Simulation summary

TiCoAl4 (space group Amm2), neutral Ti vacancy, 36-atom cell, from the pure elements / r²SCAN+rVV10 / formation enthalpy: 1.75 eV